Simulation summary

slab of GaN with Si₃N₄-covered polar faces, N atom (bonded to 3 Ga at 1.86 to 1.91 Å; 2.9 Å from the defect's centre; 1.0 Å into the GaN from the interface at the N face (000-1) of GaN) at an N vacancy (charge -1; 3.3 Å into the GaN from the interface at the N face (000-1) of GaN) in a stack by HSE06 ΔSCF (remark: atoms' shifts narrowly missed their lab check; one small model of the interface) => N 1s core-level shift relative to the mean binding energy inside defect-free GaN -1.40 eV
wurtzite AlN (space group P63mc), Ge on Al's site next to Si on Al's site, charge -2, atom: N with 1 Si at 1.65 Å and 2 Al at 1.82 to 1.83 Å, 1.7 Å from the defect by PBEsol ΔSCF on r²SCAN geometries (remark: such values missed their lab check) => N 1s core-level binding energy shift from the defect-free crystal -1.85 eV
monoclinic HfO2 (space group P21/c), N on O's site next to Sr on Hf's site, charge -1, on the O site with 3 Hf at 2.04 to 2.14 Å, atom: N with 1 O at 1.54 Å, 3 Hf at 2.05 to 2.56 Å and 1 Sr at 2.68 Å, part of the defect by PBEsol ΔSCF on r²SCAN geometries (remark: such values missed their lab check) => N 1s binding energy minus that of nitrogen substituting for oxygen in charge state -1 2.49 eV
pristine TiN(100), N atom (in C9H17HfN2; bonded to 2 C and Hf, and to Ti of the surface; one of 2 alike) of the adsorbed product of the step HfCp(NMe2)3 → Hf(C5H5)(NMe2)2* + NMe2*, surface coverage 0.86 nm⁻² by RPBE ΔSCF on r²SCAN+rVV10 geometries (remark: not checked against measurements; the program warned about the relaxation's electronic state; the product may have lower forms; the hole is probably overscreened in this small cell) => core-level N 1s binding-energy shift (relative to N bonded to 2 C and Hf in gaseous HfCp(NMe2)3, a mean over 3 such atoms, after adding the adsorbate-free surface's work function) -1.02 eV
(101)-oriented α-cristobalite SiO₂ with surface concentrations of 2.4 × 10¹⁴ OSi(CH3)3/cm² and 2.4 × 10¹⁴ OH/cm², N atom (in NH; bonded to H, and to C and Si of the surface; accepting an H bond from O, donating an H bond to O) of reacted NH (turned into CH4N (with CH3 from the slab, on Si)), surface coverage 0.61 nm⁻² by r²SCAN ΔSCF on r²SCAN+rVV10 geometries (remark: not checked against measurements; one of several forms of this termination; other products may be lower) => N 1s chemical shift referenced to the nitrogen atom bonded to 3 H in the free NH₃ molecule -2.00 eV, ΔBE_initial(N 1s) vs. N bonded to 3 H in NH₃(g) 0.28 eV, electronic relaxation part of the nitrogen 1s XPS shift, referenced to N attached to 3 H in NH₃ vapour -2.28 eV
clean Ru(0001) surface, N atom (bonded to C and Mo, and to 2 Ru of the surface) of intact adsorbed Mo(NtBu)2(NMe2)2, surface coverage 0.63 nm⁻² by PBEsol ΔSCF on r²SCAN+rVV10 geometries (remark: not checked against measurements; partly dissociated, with a bond stretched by over 18%) => core-level N 1s binding-energy shift (relative to N bonded to C and Mo in gaseous Mo(NtBu)2(NMe2)2, after adding the adsorbate-free surface's work function) 0.28 eV